Simulation summary

[HSE06 hybrid DFT] Na2Cu2TiTe4 (C2/m, monoclinic): formation energy = -0.69 eV atom⁻¹
[HSE06 hybrid DFT] Fr2PbCl4 (I4/mmm, tetragonal): formation energy = -1.72 eV atom⁻¹
[rev-vdW-DF2] HfZrS2Se2 (C2/m, monoclinic) (remark: doubtful: it includes the strain energy of another functional's geometry): formation energy = -1.53 eV atom⁻¹
[r2SCAN meta-GGA] Mg4HgSeTe4 (I-4, tetragonal): formation energy = -0.96 eV atom⁻¹
[DFT-LDA] Sr2AgAuO4 (C2/m, monoclinic): formation energy = -1.75 eV atom⁻¹
[PET-MAD-S 1.6 (machine-learned potential)] Ti3WRu2 (P4/mmm, tetragonal): formation energy = -0.56 eV atom⁻¹
[r2SCAN meta-GGA] SrAu2AlSn (Imm2, orthorhombic): formation energy = -0.60 eV atom⁻¹
[MS-B86bl] NbMoNi4Si6 (Pm, monoclinic): formation energy = -0.27 eV atom⁻¹